Computed values

Calculations on an O vacancy defect paired with B incorporated on the Mg sublattice in rock-salt magnesium oxide (charge +3, atom: O with 1 B at 1.41 Å and 4 Mg at 2.18 to 2.26 Å, 1.4 Å from the defect) with r2SCAN ΔSCF (remark: such values missed their lab check) yield an O 1s XPS chemical shift relative to the defect-free host of 3.15 eV, an O 1s initial-state CLS vs. defect-free bulk of 3.05 eV and a final-state relaxation contribution to the O 1s BE shift from the perfect-lattice value of 0.10 eV.

With r2SCAN ΔSCF on HSE06 geometries, we obtain for an O atom (bonded to 2 Si at 1.65 to 1.66 Å with an angle of 142°; 2.1 Å from the defect's centre; 0.1 Å into the Si0.5Ge0.5 from the Si0.5Ge0.5/SiO2 interface at the channel's upper face) at a Si dangling bond (backed by one Ge, one O and one Si) with added F (charge 0; 0.2 Å into the Si0.5Ge0.5 from the Si0.5Ge0.5/SiO2 interface at the channel's upper face) in a stack of HfO<sub>2</sub>/SiO<sub>2</sub> on Si<sub>0.5</sub>Ge<sub>0.5</sub>(001) pseudomorphically strained to Si (remark: atoms' shifts narrowly missed their lab check; one small model of the interface; the alloy is an ordered stand-in) an O 1s chemical shift relative to the same atom in the absence of the defect of 0.17 eV.

With PBEsol ΔSCF on HSE06 geometries, we obtain for an O atom (bonded to 2 Si at 1.61 to 1.66 Å with an angle of 140°; 3.7 Å from the defect's centre; at the interface) at a Si dangling bond (backed by three Si, a centre of the Pb family) (charge -1; 1.2 Å into the Si from the interface) in a stack of SiO2 on Si(111) (model 2) (remark: atoms' shifts narrowly missed their lab check; one small model of the interface) an O 1s chemical shift relative to the same atom in the absence of the defect of -0.37 eV, an O 1s core-level shift in the initial-state approximation, with respect to the same atom in the absence of the defect of -0.36 eV and a screening part of the defect-induced O 1s core-level shift (same atom, with vs. without the defect) of -0.01 eV.

Calculations on an O atom (neighbours In at 2.04 Å (which has 4 O), In at 2.05 Å (6 O), In at 2.10 Å (5 O)) in amorphous In-Ga-Zn oxide (In:Ga:Zn = 3:1:1) (defect-free, quenched sample 6) with LAK ΔSCF on r2SCAN geometries (remark: not checked against measurements; a learned potential made the glass) yield an oxygen 1s core-level binding energy minus its mean value in the film without defects of 0.26 eV.

With PBEsol ΔSCF on HSE06 geometries, we obtain for an O atom (bonded to 3 Al at 1.76 to 1.84 Å; 3.4 Å from the defect's centre; 2.3 Å into the amorphous Al2O3 from the interface) at a Ga dangling bond (backed by two As and one O) with added F (charge 0; 0.1 Å into the In0.5Ga0.5As from the interface) in a stack of cation-terminated In<sub>0.5</sub>Ga<sub>0.5</sub>As(001) capped with Al<sub>2</sub>O<sub>3</sub> (remark: atoms' shifts narrowly missed their lab check; one small model of the interface; the alloy is an ordered stand-in) an O 1s chemical shift relative to the same atom in the absence of the defect of -0.06 eV, an O 1s core-level shift in the initial-state approximation, with respect to the same atom in the absence of the defect of -0.12 eV and a screening part of the defect-induced O 1s core-level shift (same atom, with vs. without the defect) of 0.06 eV.

Calculations on an O atom (bonded to 1 Ga at 1.85 Å and 2 In at 2.12 to 2.20 Å; 4.6 Å from the defect's centre; 4.6 Å into the amorphous InGaZnO4 from the interface) at an O vacancy (charge 0; 0.9 Å into the amorphous InGaZnO4 from the interface) in a stack of amorphous HfO2 on amorphous InGaZnO4 with HSE06 ΔSCF (remark: atoms' shifts narrowly missed their lab check; one small model of the interface) yield an O 1s BE shift (reference: mean peak position inside the amorphous InGaZnO<sub>4</sub>, defect absent) of -0.08 eV.

With LAK ΔSCF on r2SCAN geometries, we obtain for the O atom (of those within 4 Å) whose 1s level changes most at an O vacancy (charge 0) in amorphous In-Ga-O with In:Ga = 3:1 (remark: not checked against measurements; a learned potential made the glass; some sites may ionize in a larger cell; some sites aren't minima in HSE06; some sites include a lasting rearrangement of the glass) a mean O 1s core-level binding-energy shift over 28 sites (relative to the O mean in the defect-free film) of -0.02 eV, a XPS binding-energy shift of O 1s from the oxygen average in the defect-free film (lowest value among 28 sites) of -1.58 eV, a highest O 1s core-level shift among 28 sites, relative to the mean O 1s binding energy of the defect-free film of 0.64 eV, a 1-sigma scatter of the oxygen 1s core-electron binding energy shift (ΔCEBE) across 28 sites of 0.41 eV, an O 1s XPS binding energy shift from the oxygen average of the defect-free film, mean of the 10 sites coordinated to 2 In and 1 Ga of -0.04 eV and an O 1s XPS binding energy shift from the oxygen average of the defect-free film, mean of the 3 sites coordinated to 2 In and 2 Ga of 0.12 eV.

Calculations on an O atom (bonded to 1 Si at 1.62 Å and 1 Al at 1.70 Å with an angle of 136°; bonded to the added Al; at the Si/SiO2 interface at the channel's upper face) at a Si dangling bond (backed by two Si and one O) with Al in place of the Si (charge 0; 0.7 Å into the Si from the Si/SiO2 interface at the channel's upper face) in a stack of HfO<sub>2</sub>/SiO<sub>2</sub> on a (001)-oriented silicon substrate with PBEsol ΔSCF on HSE06 geometries (remark: atoms' shifts narrowly missed their lab check; one small model of the interface) yield an O 1s chemical shift relative to the same atom in the absence of the defect of -0.61 eV, an O 1s core-level shift in the initial-state approximation, with respect to the same atom in the absence of the defect of -0.59 eV and a screening part of the defect-induced O 1s core-level shift (same atom, with vs. without the defect) of -0.02 eV.

Calculations on an O atom (in C5HF6O2; bonded to C, and to Hf of the surface; one of 2 alike) of reacted hexafluoroacetylacetone (enol) (split into C5HF6O2 (on Hf) and H (on O)) on fluorinated monoclinic HfO2(001), with 7.6 bridging F per nm² (coverage 0.95 per nm²) with HSE06 ΔSCF on r2SCAN+rVV10 geometries (remark: not checked against measurements; one of several forms of this termination; the surface is metastable, as it has a lower form; other products may be lower) yield a ΔE<sub>B</sub>(O 1s) vs. O bonded to C in gas-phase Hhfac of -1.07 eV.

With RPBE ΔSCF on r2SCAN+rVV10 geometries, we obtain for an O atom (bonded to H and C, and to Si of the surface) of intact adsorbed tBuOH on clean NiSi(010) slab (Miller indices referred to the Pnma cell with b shortest) (0.89 nm⁻² coverage) (remark: not checked against measurements; the thin slab distorts; the surface is metastable, as it has a lower form) a core-level O 1s binding-energy shift (relative to O bonded to H and C in gaseous tBuOH, after adding the adsorbate-free surface's work function) of -0.07 eV.

Calculations on an O atom (bonded to 4 Hf at 1.95 to 2.36 Å; 3.0 Å from the defect's centre; 2.7 Å into the monoclinic HfO2 from the interface) at an O vacancy (charge +2; 3.5 Å into the monoclinic HfO2 from the interface) in a stack of monoclinic HfO2(001) on amorphous SiO2 with r2SCAN ΔSCF on HSE06 geometries (remark: atoms' shifts narrowly missed their lab check; one small model of the interface; atoms move off their sites; the defect has rebonded away from its first site) yield an O 1s core-level shift (CLS) referenced to the mean binding energy within the m-HfO<sub>2</sub> in the absence of the defect of 1.83 eV.

Calculations on an O atom (neighbours Zn at 1.89 Å (which has 4 O), Zn at 1.96 Å (4 O), Zn at 2.07 Å (5 O), In at 2.24 Å (6 O); 3.65 Å from the defect) at an O vacancy holding one H (charge -1; as H on metal; the missing O was bonded to 2 In and 2 Zn; nearest metals Zn at 1.8 Å, In at 2.3 Å, In at 2.4 Å, Zn at 2.7 Å and Zn at 3.6 Å) in amorphous In-Zn oxide (In:Zn = 1:5) with HSE06 ΔSCF on r2SCAN geometries (remark: not checked against measurements; a learned potential made the glass; it may ionize in a larger cell; metals trap two of the electrons, and in HSE06 such forms are almost never as stable as charge +1; without the cell's charged background, about 0.2 eV higher per unit of positive charge) yield an oxygen 1s core-level binding energy minus its mean value in the film without defects of -0.52 eV.